{"formula": "Si2CGe", "sg": "P-4m2", "case": "-2% (001) biaxial strain", "xc": "SCAN", "electronic DOS in a window of about ±0.2 eV centered on the Fermi energy [states/eV per atom]": 0.219}
{"formula": "Zr3CN", "sg": "R-3", "xc": "DFT (LDA)", "electronic DOS in a window of about ±0.2 eV centered on the Fermi energy [states/eV per atom]": 0.741}
{"formula": "Co3Ru3Ta2", "sg": "Pmmm", "xc": "DFT (PBE)", "electronic DOS in a window of about ±0.2 eV centered on the Fermi energy [states/eV per atom]": 1.088}
{"formula": "Cu5Mo2Ti3", "sg": "P3m1", "xc": "DFT (PBEsol)", "electronic DOS in a window of about ±0.2 eV centered on the Fermi energy [states/eV per atom]": 0.959}
{"formula": "WC-type WN", "xc": "AM05", "electronic DOS in a window of about ±0.2 eV centered on the Fermi energy [states/eV per atom]": 0.497, "mean Fermi speed [10⁵ m/s]": 7.248}
{"formula": "Co2VSi", "sg": "Fm-3m", "xc": "DFT (r2SCAN)", "electronic DOS in a window of about ±0.2 eV centered on the Fermi energy [states/eV per atom]": 0.618, "mean Fermi speed [10⁵ m/s]": 2.518, "spin polarization near EF [%]": 99.72, "maximum spin magnetic moment on a single atom [μB]": 1.201}
{"formula": "Sn2Cu3Ag3", "sg": "Pm", "case": "under biaxial strain of +2% in the (001) plane, other dimensions fixed", "xc": "DFT (PBE)", "electronic DOS in a window of about ±0.2 eV centered on the Fermi energy [states/eV per atom]": 0.275, "energy relative to the unstrained structure [meV atom⁻¹]": 7.212, "mean in-plane normal stress in the tension-positive convention [GPa]": 3.353}
{"formula": "W3GeSi5", "sg": "Fmm2", "case": "+4.5% biaxial strain in the (001) plane", "xc": "r2SCAN+D3(BJ)-ATM", "remark": "doubtful: the average over energy may be far from the value at the Fermi level itself, and can even change the other way", "electronic DOS in a window of about ±0.2 eV centered on the Fermi energy [states/eV per atom]": 0.090}
{"formula": "ScNa3As2", "sg": "Cmmm", "xc": "DFT (PBE)", "remark": "doubtful", "electronic DOS in a window of about ±0.2 eV centered on the Fermi energy [states/eV per atom]": 0.335}
{"formula": "ZnK4CSe", "sg": "R3m", "case": "-3% (0001) biaxial strain", "xc": "DFT (LDA)", "remark": "doubtful", "electronic DOS in a window of about ±0.2 eV centered on the Fermi energy [states/eV per atom]": 0.092}
{"formula": "NiCoO2", "sg": "R-3m", "case": "+2.4% (11-20) biaxial strain", "xc": "DFT (PBEsol)", "electronic DOS in a window of about ±0.2 eV centered on the Fermi energy [states/eV per atom]": 0.646, "mean Fermi speed [10⁵ m/s]": 1.351, "spin polarization near EF [%]": -97.56, "maximum spin magnetic moment on a single atom [μB]": 2.377}
{"formula": "PtVTe4", "sg": "P2/m", "case": "-2% (001) biaxial strain", "xc": "DFT (PBE)", "electronic DOS in a window of about ±0.2 eV centered on the Fermi energy [states/eV per atom]": 0.509, "spin polarization near EF [%]": 37.78, "maximum spin magnetic moment on a single atom [μB]": 2.062}
{"formula": "PtCuCo", "sg": "P63/mmc", "case": "fixed CoCuIn cell", "xc": "DFT (PBEsol)", "electronic DOS in a window of about ±0.2 eV centered on the Fermi energy [states/eV per atom]": 1.342, "spin polarization near EF [%]": -71.93, "maximum spin magnetic moment on a single atom [μB]": 1.970}
{"formula": "famatinite (Cu3SbS4)", "case": "-1.5% (100) biaxial strain", "xc": "DFT (LDA)", "electronic DOS in a window of about ±0.2 eV centered on the Fermi energy [states/eV per atom]": 0.255, "energy relative to the unstrained structure [meV atom⁻¹]": 2.347, "mean in-plane normal stress in the tension-positive convention [GPa]": -1.374}
{"formula": "WAlCO", "sg": "P3m1", "xc": "WC", "electronic DOS in a window of about ±0.2 eV centered on the Fermi energy [states/eV per atom]": 0.431, "mean Fermi speed [10⁵ m/s]": 3.288}
{"formula": "Pb2Ti2Ca", "sg": "P4/nmm", "xc": "DFT (PBE)", "electronic DOS in a window of about ±0.2 eV centered on the Fermi energy [states/eV per atom]": 1.642}
{"formula": "1T-TiSe2", "sg": "P-3m1", "case": "4.5 GPa", "xc": "optB88-vdW", "electronic DOS in a window of about ±0.2 eV centered on the Fermi energy [states/eV per atom]": 0.283, "mean Fermi speed [10⁵ m/s]": 3.817}
{"formula": "AgPdNa2F6", "sg": "Fm-3m", "xc": "DFT (PBEsol)", "electronic DOS in a window of about ±0.2 eV centered on the Fermi energy [states/eV per atom]": 0.356}
{"formula": "ZnSn2CaSe4", "sg": "P4mm", "case": "2 GPa", "xc": "rVV10", "electronic DOS in a window of about ±0.2 eV centered on the Fermi energy [states/eV per atom]": 0.249}
{"formula": "MnFeCoNi", "sg": "P4mm", "case": "on the lattice of MnFePdNi", "xc": "DFT (PBE)", "electronic DOS in a window of about ±0.2 eV centered on the Fermi energy [states/eV per atom]": 1.018, "mean Fermi speed [10⁵ m/s]": 2.631, "spin polarization near EF [%]": -57.76, "maximum spin magnetic moment on a single atom [μB]": 3.424}
{"formula": "Ni2PdPtGe4", "sg": "Pm", "case": "+1% (001) biaxial strain", "xc": "WC", "remark": "doubtful: the average over energy may be far from the value at the Fermi level itself, and can even change the other way", "electronic DOS in a window of about ±0.2 eV centered on the Fermi energy [states/eV per atom]": 0.297}
{"formula": "IrRu", "sg": "P4/mmm", "xc": "DFT (PBE)", "electronic DOS in a window of about ±0.2 eV centered on the Fermi energy [states/eV per atom]": 0.939, "mean Fermi speed [10⁵ m/s]": 6.665}
{"formula": "Ca2N", "sg": "R-3m", "xc": "DFT (LDA)", "electronic DOS in a window of about ±0.2 eV centered on the Fermi energy [states/eV per atom]": 0.286, "mean Fermi speed [10⁵ m/s]": 4.763}
{"formula": "Hg2BiCl", "sg": "R3m", "xc": "revPBE+D3(BJ)", "electronic DOS in a window of about ±0.2 eV centered on the Fermi energy [states/eV per atom]": 0.251, "mean Fermi speed [10⁵ m/s]": 4.139}
{"formula": "Pt7Ir", "sg": "Cmmm", "xc": "DFT (PBEsol)", "electronic DOS in a window of about ±0.2 eV centered on the Fermi energy [states/eV per atom]": 1.655}
{"formula": "orthorhombic NiSi", "sg": "Pnma", "case": "ε_[001] = +2%, uniaxial", "xc": "DFT (PBEsol)", "electronic DOS in a window of about ±0.2 eV centered on the Fermi energy [states/eV per atom]": 0.314}
{"formula": "MnCo", "sg": "P-6m2", "xc": "DFT (LDA)", "remark": "doubtful", "electronic DOS in a window of about ±0.2 eV centered on the Fermi energy [states/eV per atom]": 1.355, "mean Fermi speed [10⁵ m/s]": 3.079}
{"formula": "AgS", "sg": "C2/c", "case": "-0.8% biaxial strain in the (001) plane", "xc": "DFT (PBEsol)", "electronic DOS in a window of about ±0.2 eV centered on the Fermi energy [states/eV per atom]": 0.360, "mean Fermi speed [10⁵ m/s]": 5.975, "energy relative to the unstrained structure [meV atom⁻¹]": 0.505, "mean in-plane normal stress in the tension-positive convention [GPa]": -0.494}
{"formula": "LaNi2Ge2", "sg": "I4/mmm", "case": "+1% uniaxial strain along [001]", "xc": "DFT (LDA)", "electronic DOS in a window of about ±0.2 eV centered on the Fermi energy [states/eV per atom]": 0.789}
{"formula": "MgHgPtGd", "sg": "F-43m", "case": "4.5 GPa", "xc": "DFT (PBEsol)", "electronic DOS in a window of about ±0.2 eV centered on the Fermi energy [states/eV per atom]": 0.583, "spin polarization near EF [%]": -3.97, "maximum spin magnetic moment on a single atom [μB]": 6.982}
{"formula": "Ni4CoRu3", "sg": "P2/m", "case": "shear strain of +2.25% between the [001] and [010] directions", "xc": "DFT (PBEsol)", "electronic DOS in a window of about ±0.2 eV centered on the Fermi energy [states/eV per atom]": 1.461, "spin polarization near EF [%]": -22.81, "maximum spin magnetic moment on a single atom [μB]": 1.699, "energy relative to the unstrained structure [meV atom⁻¹]": 2.019, "shear stress component [GPa]": 2.464}
{"formula": "MnFePd3Ni3", "sg": "Pmmm", "case": "at 1.5 GPa", "xc": "DFT (PBEsol)", "electronic DOS in a window of about ±0.2 eV centered on the Fermi energy [states/eV per atom]": 0.677, "spin polarization near EF [%]": -37.27, "maximum spin magnetic moment on a single atom [μB]": 3.615}